DFT results

r2SCAN run on YZr2N2 (Immm) finished: volumetric mass density = 6.23 g/cm3, formation energy with respect to competing phases = 47 meV atom⁻¹, crystal binding energy relative to isolated atoms = 6.58 eV/atom, density of states at the Fermi energy = 0.47 per eV per atom
r²SCAN+rVV10 run on α-germanium(II) sulfide finished: volumetric mass density = 4.12 g/cm3, formation energy with respect to competing phases = 20 meV atom⁻¹, crystal binding energy relative to isolated atoms = 3.85 eV/atom; vs experiment: density = 4.24 g/cm³ (orthorhombic, single crystal, calculated from X-ray cell), cohesive energy = 715 kJ/mol (heats of formation)
r2SCAN run on Ti4AgIn (Cmmm) finished: volumetric mass density = 6.41 g/cm3, formation energy with respect to competing phases = 7 meV atom⁻¹, density of states at the Fermi energy = 0.58 per eV per atom
r²SCAN+U run on Li4Cr5Ti3O16 (P2/m) finished: volumetric mass density = 4.00 g/cm3, formation energy with respect to competing phases = 9 meV atom⁻¹
r2SCAN run on Ca2AlF7 (Pnma) finished: volumetric mass density = 3.12 g/cm3, formation energy with respect to competing phases = 1 meV atom⁻¹, crystal binding energy relative to isolated atoms = 5.48 eV/atom
r2SCAN run on Th2NiC2 (I4/mmm) finished: volumetric mass density = 10.39 g/cm3, crystal binding energy relative to isolated atoms = 6.80 eV/atom, density of states at the Fermi energy = 0.26 per eV per atom
r2SCAN run on YMoN2 (P-1) finished: volumetric mass density = 7.39 g/cm3, formation energy with respect to competing phases = 141 meV atom⁻¹, crystal binding energy relative to isolated atoms = 6.00 eV/atom
rev-vdW-DF2 run on CuSb (P6_3/mmc) finished: volumetric mass density = 7.86 g/cm3, formation energy with respect to competing phases = 31 meV atom⁻¹, density of states at the Fermi energy = 0.48 per eV per atom